First-principles data

Crystal  Space group  Case  Theory  Remark  Result
LiCuAg3Zn4  Imm2, orthorhombic  -  HSE06  -  near-Fermi-level density of states (DOS, window half-width ≈ 0.4 eV) 0.231 states/eV per atom; enthalpy of mixing ΔH_mix from the I4/mmm end members LiAg4Zn4 and LiCu4Zn4 13.42 meV per atom
NbMoS2Se2  Pm  P substituting for Se (site 4 of 4), 1 in 8  r2SCAN  -  near-Fermi-level density of states (DOS, window half-width ≈ 0.4 eV) 0.350 states/eV per atom
A15 Ta3Sn  -  substitutional calcium impurity at the tin site, 1/8 substitution  rev-vdW-DF2  -  near-Fermi-level density of states (DOS, window half-width ≈ 0.4 eV) 0.964 states/eV per atom
Hf2Pd2Cu2InGa  P-4m2  neutral Ga vacancy, 32-atom cell  HSEsol  -  near-Fermi-level density of states (DOS, window half-width ≈ 0.4 eV) 0.313 states/eV per atom
Pt2ZnSi2  C2/m  Ge substituting for Si, 25% Ge  LDA  -  near-Fermi-level density of states (DOS, window half-width ≈ 0.4 eV) 0.272 states/eV per atom
ScAl2Te4  Imma, orthorhombic  -  BLYP  -  near-Fermi-level density of states (DOS, window half-width ≈ 0.4 eV) 0.407 states/eV per atom
Cd4Au4In3Sn  P-43m  -  r2SCAN  -  near-Fermi-level density of states (DOS, window half-width ≈ 0.4 eV) 0.328 states/eV per atom
ordered In2.5Ga0.5N2Sb  Cm, monoclinic  substitutional arsenic impurity at the nitrogen site (site 3 of 4), 12.5% As-doped  PBEsol  -  near-Fermi-level density of states (DOS, window half-width ≈ 0.4 eV) 0.174 states/eV per atom
Pt10LiPdAg4  Cmmm  -  r2SCAN  doubtful  near-Fermi-level density of states (DOS, window half-width ≈ 0.4 eV) 0.793 states/eV per atom
Sc2ZnAl3  Pmm2  neutral Sc vacancy (next to 10 Al, 2 Sc and 2 Zn), 36-atom cell  HSE06  -  near-Fermi-level density of states (DOS, window half-width ≈ 0.4 eV) 0.406 states/eV per atom
Ag7Al  P-1, triclinic  -  mBEEF  -  near-Fermi-level density of states (DOS, window half-width ≈ 0.4 eV) 0.266 states/eV per atom
Sc4IrBi2  C2/c, monoclinic  -  BEEF-vdW  -  near-Fermi-level density of states (DOS, window half-width ≈ 0.4 eV) 0.716 states/eV per atom
AlB2-type YB2  P6/mmm, hexagonal  substitutional rhodium impurity at the yttrium site, 1/8 substitution  r²SCAN+rVV10  -  near-Fermi-level density of states (DOS, window half-width ≈ 0.4 eV) 0.247 states/eV per atom
NbMnAs  P-62m, hexagonal  neutral antisite manganese on the arsenic sublattice (next to 3 Mn and 6 Nb), cell size N_atoms = 27  HISS  not the ground state; doubtful: the cells may be in different spin or electronic states, so their differences needn't come from the stated change  near-Fermi-level density of states (DOS, window half-width ≈ 0.4 eV) 0.385 states/eV per atom; spin polarisation near the Fermi level 14.04 %; total spin magnetic moment of the cell 37.57 μB
MoPd9Ag2  P4/mmm, tetragonal  neutral palladium vacancy (site 2 of 4), cell size N_atoms = 24  r2SCAN  -  near-Fermi-level density of states (DOS, window half-width ≈ 0.4 eV) 0.870 states/eV per atom
La3Pd2Sn4  C2/m  Lu substituting for La (8-fold site), 1 in 12  HSE06  -  near-Fermi-level density of states (DOS, window half-width ≈ 0.4 eV) 0.408 states/eV per atom
Sr2Zn7In  P-4m2, tetragonal  neutral strontium vacancy, cell size N_atoms = 30  LDA  -  near-Fermi-level density of states (DOS, window half-width ≈ 0.4 eV) 0.477 states/eV per atom
ScAuGa  P-6m2, hexagonal  substitutional silicon impurity at the gallium site, 1/12 substitution  GAM  doubtful  near-Fermi-level density of states (DOS, window half-width ≈ 0.4 eV) 0.585 states/eV per atom
Zr3Ga5  Cmcm  Na substituting for Zr (9-fold site), 1 in 12  HSE06  -  near-Fermi-level density of states (DOS, window half-width ≈ 0.4 eV) 0.324 states/eV per atom
ordered Pt3Al0.75Ga0.25  P-42m, tetragonal  -  PBEsol  -  near-Fermi-level density of states (DOS, window half-width ≈ 0.4 eV) 0.521 states/eV per atom; enthalpy of mixing ΔH_mix from the I4/mcm end members Pt3Al and Pt3Ga -0.032 meV per atom
Ca3Mg8La  R3m, rhombohedral  neutral antisite magnesium on the lanthanum sublattice, cell size N_atoms = 48  optB88-vdW  -  near-Fermi-level density of states (DOS, window half-width ≈ 0.4 eV) 0.689 states/eV per atom
Au2In6Sn  P-3m1, trigonal  neutral gold vacancy, cell size N_atoms = 36  HSE12s  -  near-Fermi-level density of states (DOS, window half-width ≈ 0.4 eV) 0.324 states/eV per atom
Mg4LaGa3  P4/mmm, tetragonal  neutral gallium vacancy (8-fold site), cell size N_atoms = 32  OFR2  -  near-Fermi-level density of states (DOS, window half-width ≈ 0.4 eV) 0.373 states/eV per atom
hcp Ag  P6_3/mmc, hexagonal  substitutional iron atom, 1/36 substitution  r²SCAN+rVV10  -  near-Fermi-level density of states (DOS, window half-width ≈ 0.4 eV) 0.318 states/eV per atom; spin polarisation near the Fermi level -17.50 %; maximum local spin moment 3.408 μB
Hf6In5Sb  Cmmm, orthorhombic  substitutional thallium impurity at the indium site (site 2 of 3), 1/15 substitution  r2SCAN  -  near-Fermi-level density of states (DOS, window half-width ≈ 0.4 eV) 0.543 states/eV per atom
Zr3C2  R-3m, rhombohedral  -  HSE06  -  near-Fermi-level density of states (DOS, window half-width ≈ 0.4 eV) 0.395 states/eV per atom
Au4ZnGe  Fddd  -  r2SCAN  -  near-Fermi-level density of states (DOS, window half-width ≈ 0.4 eV) 0.343 states/eV per atom
Ti2TaSb  P4_2/mmc, tetragonal  -  rev-vdW-DF2  -  near-Fermi-level density of states (DOS, window half-width ≈ 0.4 eV) 1.292 states/eV per atom
Cr2Nb2C3Si  P3m1  Mn substituting for Cr (site 2 of 4), 8.33% Mn  PBEsol  doubtful  near-Fermi-level density of states (DOS, window half-width ≈ 0.4 eV) 0.652 states/eV per atom; spin polarisation near the Fermi level 15.09 %; total spin magnetic moment of the cell 9.864 μB; maximum local spin moment 2.075 μB
Pd2Si  P4/nmm, tetragonal  neutral silicon vacancy, cell size N_atoms = 24  PBEsol  -  near-Fermi-level density of states (DOS, window half-width ≈ 0.4 eV) 0.307 states/eV per atom
La5Ir2Sb  Fmmm, orthorhombic  substitutional lead impurity at the antimony site, 1/4 substitution  r2SCAN  -  near-Fermi-level density of states (DOS, window half-width ≈ 0.4 eV) 0.875 states/eV per atom
ordered PbSi1.5Ge2.5  Imm2, orthorhombic  -  v2-sregTM  -  near-Fermi-level density of states (DOS, window half-width ≈ 0.4 eV) 0.117 states/eV per atom